DFT results

Within LAK on r²SCAN geometries, an O atom (bonded to 1 Ga and 2 Zn at 1.82 to 1.94 Å) in a-InGaZnO4 at a low density of 5.24 g/cm³ (quenched sample no. 7, free of defects) (remark: such values missed their lab check; a learned potential made the glass) is found to have a quadrupole coupling C_Q of ¹⁷O of 3.98 MHz.
Within HSE06 on r²SCAN geometries, an O atom (bonded to 1 In and 2 Ga at 1.84 to 2.24 Å) in a-InGaZnO (In:Ga:Zn = 1:3:2) (quenched sample no. 2, free of defects) (remark: such values missed their lab check; a learned potential made the glass) is found to have a quadrupole coupling C_Q of ¹⁷O of 6.34 MHz.
Within HSE06 on r²SCAN geometries, an O atom (bonded to 2 In, 1 Ga and 1 Zn; 3.98 Å from the defect) at an O vacancy (charge 0; the missing O was bonded to 1 In and 3 Zn; nearest metals Zn at 1.5 Å, Zn at 1.7 Å, In at 1.9 Å, Zn at 2.5 Å and Zn at 3.6 Å) in a-InGaZnO (In:Ga:Zn = 1:1:4) (remark: such values missed their lab check; a learned potential made the glass) is found to have a quadrupole coupling C_Q of ¹⁷O of -3.11 MHz.
An O atom (bonded to 2 In, 1 Ga and 1 Zn; 3.23 Å from the defect) at an O vacancy holding one H (charge -1; as H on metal; the missing O was bonded to 1 In, 1 Ga and 2 Zn; nearest metals Ga at 1.5 Å, In at 1.9 Å, Zn at 2.2 Å, In at 3.0 Å and In at 3.6 Å) in a-InGaZnO (In:Ga:Zn = 2:1:2) was studied in HSE06 on r²SCAN geometries (remark: such values missed their lab check; a learned potential made the glass; metals trap two of the electrons, and in HSE06 such forms are almost never as stable as charge +1), where its quadrupole coupling C_Q of ¹⁷O equals 3.36 MHz.
An O atom (bonded to 1 In, 1 Ga and 2 Zn at 1.79 to 2.35 Å) in a-InGaZnO (In:Ga:Zn = 1:3:6) (quenched sample no. 3, free of defects) was studied in r²SCAN with semicore states (remark: such values missed their lab check; a learned potential made the glass), where its quadrupole coupling C_Q of ¹⁷O equals -3.33 MHz.
Within HSE06 on r²SCAN geometries, an O atom (bonded to 2 In and 1 Zn; 3.27 Å from the defect) at an O vacancy holding one H (charge +1; as H on metal; the missing O was bonded to 2 In and 1 Zn; nearest metals In at 1.9 Å, In at 2.2 Å, Zn at 3.0 Å, Ga at 3.2 Å and In at 3.7 Å) in a-InGaZnO (In:Ga:Zn = 3:1:1) (remark: such values missed their lab check; a learned potential made the glass; includes a lasting rearrangement of the glass) is found to have a quadrupole coupling C_Q of ¹⁷O of 5.31 MHz.
An O atom (bonded to 2 In and 1 Zn; to 2 In and 2 Zn without the defect; 3.03 Å from the defect) at an O vacancy holding one H (charge +1; as H on metal; the missing O was bonded to 1 In and 3 Zn; nearest metals Zn at 1.9 Å, Zn at 2.0 Å, Zn at 2.2 Å, In at 2.4 Å and Zn at 3.0 Å) in amorphous In-Zn mixed oxide with a molar In-to-Zn ratio of 1:1 was studied in HSE06 on r²SCAN geometries (remark: such values missed their lab check; a learned potential made the glass), where its quadrupole coupling C_Q of ¹⁷O equals 4.05 MHz.
Within HSE06 on r²SCAN geometries, an O atom (bonded to 3 Ga; 2.45 Å from the defect) at an O vacancy (charge 0; the missing O was bonded to 4 Ga; nearest metals Ga at 1.5 Å, Ga at 1.8 Å, Ga at 2.3 Å, Ga at 2.3 Å and Ga at 3.4 Å) in amorphous Ga2O3 (remark: such values missed their lab check; a learned potential made the glass) is found to have a quadrupole coupling C_Q of ¹⁷O of 4.46 MHz.
Within HSE06 on r²SCAN geometries, an O atom (bonded to 4 In at 2.09 to 2.31 Å) in amorphous In-Ga mixed oxide with a molar In-to-Ga ratio of 1:1 (quenched sample no. 3, free of defects) (remark: such values missed their lab check; a learned potential made the glass; the sign means little, as η is near 1) is found to have a quadrupole coupling C_Q of ¹⁷O of 3.15 MHz.
An O atom (bonded to 3 In; 2.89 Å from the defect) at an O vacancy holding one H (charge +1; as H on metal; the missing O was bonded to 3 In and 1 Zn; nearest metals Zn at 1.9 Å, In at 2.2 Å, In at 2.3 Å, In at 2.7 Å and Zn at 3.6 Å) in a-InGaZnO (In:Ga:Zn = 1:1:2) was studied in r2SCAN meta-GGA (remark: such values missed their lab check; a learned potential made the glass; includes a lasting rearrangement of the glass), where its quadrupole coupling C_Q of ¹⁷O equals 1.87 MHz and its field-gradient asymmetry η equals 0.76.